First-principles data

| compound | space group | case | method | calculated Eg [eV] |
|---|---|---|---|---|
| NbSn2S3Se3 | R3 | at 6 GPa | rev-vdW-DF2 | 0.00 |